Calculations on orthorhombic Li2B2S5 (Cmcm) with HSE06 yield a calculated bandgap of 3.42 eV.
Calculations on monoclinic Ta3ScTl2O10 (Cm) with r²SCAN yield a calculated bandgap of 2.98 eV.
Calculations on triclinic thallium(I) difluorophosphate (P-1) with HSE06 yield a calculated bandgap of 5.51 eV.
Calculations on orthorhombic RuOF2 (C222_1) with r²SCAN yield a calculated bandgap of 0.00 eV.
With HSEsol, we obtain for tetragonal AuCuCs2Cl6 (I4/mmm) a calculated bandgap of 1.40 eV.
Calculations on FeRuP (Pnma) with r²SCAN yield a calculated bandgap of 0.00 eV.
With r2SCAN+rVV10, we obtain for orthorhombic lithium selenoindate (Ibam) a calculated bandgap of 2.08 eV. Experimentally, LiInSe2 (orthorhombic, Pna21) has a band gap of 2.86 eV (direct).
Calculations on triclinic V2PdS4 (P-1) with r²SCAN yield a calculated bandgap of 0.16 eV.
Calculations on monoclinic WLaBaLiO6 (P2_1) with HSE06 yield a calculated bandgap of 4.75 eV.
With PBE, we obtain for tetragonal Re2Ba5N8 (P-4) a calculated bandgap of 1.48 eV.
With r²SCAN, we obtain for AgCu2NiS4 (I-42m) a calculated bandgap of 0.00 eV.
With DD-r2SCANH, we obtain for Er3Au3Sb4 (I-43d) (remark: 4f levels left out) a calculated bandgap of 0.94 eV.
Calculations on Ca2RuH4 (Cmcm) with r2SCANh yield a calculated bandgap of 1.26 eV.
Calculations on rhombohedral Mg3TeSe2 (R3m) with an optimally tuned hybrid with spin-orbit coupling yield a calculated bandgap of 3.34 eV.
With HSE06+D3, we obtain for Hg3S2 (C2/c) a calculated bandgap of 1.12 eV.
Calculations on rhombohedral TiMnBa2O6 (R-3m) with r²SCAN yield a calculated bandgap of 2.21 eV.
Calculations on tetragonal TiCl2F (P4_2/mmc) with HSE06+D3 yield a calculated bandgap of 2.62 eV.
With r²SCAN, we obtain for rhombohedral TlAlC2O6 (R-3) a calculated bandgap of 4.47 eV.
With r²SCAN, we obtain for hexagonal MnNa6Te4 (P6_3mc) a calculated bandgap of 2.32 eV.
Calculations on orthorhombic Ba4NBr4F (I222) with HSE06 yield a calculated bandgap of 2.57 eV.
With r²SCAN, we obtain for monoclinic Li2FeS2O8 (C2) a calculated bandgap of 1.14 eV.
With HSE06, we obtain for rhombohedral antimony sulfide bromide (R-3m) a calculated bandgap of 1.46 eV. Experiment gives SbSBr (Pnma) a band gap of 2.2 eV (single crystal, photoconductivity spectrum).
Calculations on AgCuSe (Pnma) with r2SCAN+rVV10 yield a calculated bandgap of 0.24 eV.
Calculations on triclinic WTi7 (P-1) with r²SCAN yield a calculated bandgap of 0.00 eV.
Calculations on tetragonal IrLiSi (P4/nmm) with PBE yield a calculated bandgap of 0.00 eV.
With PBEsol, we obtain for LiSrVO4 (I-4) a calculated bandgap of 3.57 eV.
Calculations on Be2B2O5 (Cmc21) with evGW0 yield a calculated bandgap of 11.49 eV.
With HSE06, we obtain for tetragonal CaP2N4 (I-4) a calculated bandgap of 6.15 eV.
With HSE06, we obtain for 4H-Ge (P63/mmc) a calculated bandgap of 0.61 eV.
With r²SCAN, we obtain for LiNiIr2 (Imm2) a calculated bandgap of 0.00 eV.
Calculations on trigonal Ga4YbSrH4 (P-3m1) with r²SCAN yield a calculated bandgap of 0.00 eV.
Calculations on monoclinic Mo7O43P12 (Cm) with r²SCAN yield a calculated bandgap of 0.00 eV.